Q: What does rev-vdW-DF2 give for PdHf2 [Fm-3m, no. 225]?
A: The softest optical mode frequency at q = 0 (negative if unstable) is 134.0 1/cm.

Task: estimate the GGA-PBE result for CdZnO2 [P3m1, no. 156].
Answer: volume per atom 14.6 Å³/atom

Task: estimate the r²SCAN result for TiZrO4 [R-3m, no. 166] (5 GPa).
Answer: change in cell volume -1.848 %

Q: What does GGA-PBEsol give for AlI3O9 [P6_3, no. 173]?
A: The volume per atom is 13.7 Å³/atom.